First-principles data

cubic Ca₂Sn by r2SCAN => distance to the next valence band 0.00 eV
triclinic NaPO₂F₂ [#2] by r2SCAN => distance to the next valence band 0.10 eV
C14H9Cl3N2OS [P-1] by r2SCAN+rVV10 => distance to the next valence band 0.00 eV
KLiPtCl6 [P312] by r2SCAN+rVV10 => distance to the next valence band 0.03 eV